Simulation summary

## cesium antimonide (P6_3/mmc)
r2SCAN+rVV10 shifted to the HSE06 gap results
long-wavelength refractive index: 2.60
high-frequency relative permittivity: 6.77
n(589 nm): 2.72
birefringence in the long-wavelength limit: 0.041
birefringence at 589 nm: 0.545
threshold energy for direct absorption of 1 per micrometer: 0.93 eV
measured: Cs3Sb (phase not stated): refractive index = 0.378 (at 206 nm)

## InHgSBr (P3m1)
r2SCAN+rVV10 shifted to the HSE06 gap results
long-wavelength refractive index: 2.47
high-frequency relative permittivity: 6.11
n(589 nm): 2.73
birefringence in the long-wavelength limit: 0.262
birefringence at 589 nm: 0.533
threshold energy for direct absorption of 1 per micrometer: 2.04 eV